Calculated properties

compound & case & functional & remark & result \\
\hline
N vacancy near the interface of a Si3N4 layer on the polar faces of Al0.25Ga0.75N & 1.5 Å into a-Si3N4 from interface 1, where Si3N4 meets the metal-polar (0001) face of Al0.25Ga0.75N, neighbours: 1 Ga, 2 Si & TASK & one site in one model; the defect moves or rebonds away from this site; not converged with the cell's size; the same calculation in HSE06 missed its lab check & effective correlation energy U_eff at charge state 0 -0.50 eV \\
a Ga vacancy near the interface of HfO2 on GaN(0001) & 6.1 Å into the GaN from interface 1, the Ga face, (0001), of GaN against HfO2, at a site bonded to 4 N & HSE06 hybrid DFT & one site in one model; the defect moves or rebonds away from this site; a broken-symmetry spin state; this method missed its lab check & effective correlation energy U_eff at charge state +2 0.11 eV; effective correlation energy U_eff at charge state +1 -0.64 eV \\
missing germanium atom near the interface of pseudomorphic Si0.5Ge0.5 on Si(001) & 7.7 angstroms inside the Si0.5Ge0.5 from interface 1, at a site with 3 Ge and 1 Si bonds & TASK & one site in one model; a nearby site is lower; a lower state of another sort isn't counted; the defect moves or rebonds away from this site; the same calculation in HSE06 missed its lab check & effective correlation energy U_eff at charge state -1 0.11 eV \\
interstitial O near the SiO2/Si(110) interface & 5.7 Å into amorphous SiO2 from interface 2, bonded to 1 H + 1 O at charge 0 and to 1 H + 1 Si at charge -2 & r2SCAN meta-GGA & one site in one model; the defect moves or rebonds away from this site; not converged with the cell's size; the same calculation in HSE06 missed its lab check & effective correlation energy U_eff at charge state -1 -0.80 eV \\
interstitial C near the interface of Al2O3 on 4H-SiC(0001) & 3.6 Å into the 4H-SiC from interface 2, the C face, (000-1), of 4H-SiC against Al2O3, bonded to 1 C + 3 Si at charge +2, bonded to 1 C + 3 Si at charge -2 & r2SCAN meta-GGA & one site in one model; includes a wider rearrangement of the stack; not converged with the cell's size; the same calculation in HSE06 missed its lab check & effective correlation energy U_eff at charge state +1 -0.28 eV; effective correlation energy U_eff at charge state 0 0.96 eV; effective correlation energy U_eff at charge state -1 0.50 eV \\
N_O substitutional defect near the SiO2/Al0.25Ga0.75N interface, polar-face model & 2.2 Å into amorphous SiO2 from interface 1 (metal-polar Al0.25Ga0.75N(0001)/SiO2), site bonded to 2 Si & TASK & one site in one model; includes a wider rearrangement of the stack; the same calculation in HSE06 missed its lab check & effective correlation energy U_eff at charge state +1 -0.42 eV; effective correlation energy U_eff at charge state 0 0.54 eV; effective correlation energy U_eff at charge state -1 4.18 eV \\
interstitial O near the HfO2/Si(001) interface & d = 0.6 Å into Si, interface 2, lower Si (001)/HfO2, q = +2: bonded to 2 Si, q = 0: bonded to 2 Si & r2SCAN meta-GGA & one site in one model; the same calculation in HSE06 missed its lab check & effective correlation energy U_eff at charge state +1 -1.25 eV \\
O_i in a-In-Ga-Zn-O (In:Ga:Zn = 2:3:1) & site that relaxes to a peroxide ion in charge state 0, with one O bonded to Ga at 1.90 Å and In at 2.16 Å and the second O to Ga at 1.94 Å and Zn at 2.18 Å & r2SCAN meta-GGA & a learned potential made the glass; not checked against measurements, and a related check on crystals missed; a single hole may be bound too weakly; one site in one model; includes a lasting rearrangement of the glass & effective correlation energy U_eff -0.12 eV \\
N on Si's site near the interface of pseudomorphic Si0.75Ge0.25 on Si(001) & 7.2 Å into the Si from interface 1, at a site bonded to 4 Si & HSE06 hybrid DFT & one site in one model; this method missed its lab check & effective correlation energy U_eff at charge state 0 0.44 eV \\
an N vacancy near the interface of Si3N4 on GaN(1-100) & 2.5 Å into the amorphous Si3N4 from interface 2, at a site bonded to 3 Si & HISS & one site in one model; not converged with the cell's size; the same calculation in HSE06 missed its lab check & effective correlation energy U_eff at charge state +2 -0.95 eV \\
Zr on Si's site near the interface of orthorhombic Hf0.5Zr0.5O2(100) on amorphous SiO2 & 1.1 Å into the amorphous SiO2 from interface 1, at a site bonded to 4 O & HSE06 hybrid DFT & one site in one model; this method missed its lab check & effective correlation energy U_eff at charge state 0 4.87 eV \\
interstitial O near the interface of amorphous HfO2 on amorphous InGa3Zn2O8 & 4.1 Å into the amorphous HfO2 from interface 2, bonded to 2 Hf + 1 O at charge 0, bonded to 5 Hf at charge -2 & TASK & one site in one model; not converged with the cell's size; its depth differs with its charge; the same calculation in HSE06 missed its lab check & effective correlation energy U_eff at charge state -1 -0.95 eV \\